First-principles data

[PET-OMat-S (machine-learned potential)] TiNi6Ge6 in P6/mmm (remark: without LO-TO splitting): highest optical phonon frequency at Γ = 342 cm^-1
[PET-OMat-S (machine-learned potential)] IrAg2Ni in I4/mmm (remark: without LO-TO splitting): highest optical phonon frequency at Γ = 211 cm^-1
[PET-OMat-S (machine-learned potential)] CsScMnI6 in P312 (remark: without LO-TO splitting): highest optical phonon frequency at Γ = 213 cm^-1
[MACE-MPA-0 (machine-learned potential)] Hg3AsCl2Br in Pm (remark: without LO-TO splitting): highest optical phonon frequency at Γ = 230 cm^-1
[HSE] hcp lutetium, under uniaxial strain of +0.75% in the [11-20] direction (remark: without LO-TO splitting): highest optical phonon frequency at Γ = 124 cm^-1
[MACE-MPA-0+D3(BJ) (machine-learned potential)] KS3 in C2 (remark: without LO-TO splitting): highest optical phonon frequency at Γ = 466 cm^-1
[PET-MAD-S 1.6 (machine-learned potential)] In3Ga3N2As4 in P3m1 (remark: without LO-TO splitting): highest optical phonon frequency at Γ = 580 cm^-1
[HSE] Hf4B2GeZn in P-6m2 (remark: without LO-TO splitting): highest optical phonon frequency at Γ = 595 cm^-1
[GGA-PBEsol] HfRh4Cu2Si in P4/mmm (remark: without LO-TO splitting): highest optical phonon frequency at Γ = 299 cm^-1
[GGA-PBEsol] ZrRhPdPt in Pmmm (remark: without LO-TO splitting): highest optical phonon frequency at Γ = 209 cm^-1
[rVV10] Pd2SeS3 in P21 (remark: without LO-TO splitting): highest optical phonon frequency at Γ = 430 cm^-1
[rVV10] BaSbTe2F in P21/c (remark: without LO-TO splitting): highest optical phonon frequency at Γ = 262 cm^-1
[PET-OMat-S (machine-learned potential)] Tl2HfCl4Br2 in C2/m (remark: without LO-TO splitting): highest optical phonon frequency at Γ = 299 cm^-1
[rVV10] ZnNi2Br6 in P-31m (remark: without LO-TO splitting): highest optical phonon frequency at Γ = 196 cm^-1
[GGA-PBEsol] GaBN2 in P-4m2 (remark: without LO-TO splitting): highest optical phonon frequency at Γ = 935 cm^-1
[vdW-DF-cx] NaFeP in P4/nmm (remark: without LO-TO splitting): highest optical phonon frequency at Γ = 403 cm^-1